Computed values

Calculations on monoclinic AsBiSb$_2$Sc$_4$ in No. 10 with r²SCAN yield a shortest bond length from Sb to its first coordination sphere of 2.884 Å and a longest Sb–X distance (X = first-shell neighbor) of 2.999 Å. Calculations on CGaMo$_2$ MAX phase with HSEsol (remark: without LO-TO splitting) yield a highest phonon wavenumber at q = 0 (without LO–TO splitting) of 663 cm-1.